DFT results

DFT (r2SCAN) gives an O vacancy near the interface of amorphous SiO2 on amorphous InGaZnO4 (model 2) (5.7 Å into the amorphous SiO2 from interface 1, at a site bonded to 2 Si) (remark: one site in one model; one charge is only metastable; the same calculation in HSE06 missed its lab check) a transition level above valence band of amorphous InGaZnO4 (+2/+1) of 1.90 eV and a transition level above valence band of amorphous InGaZnO4 (+1/0) of -0.34 eV.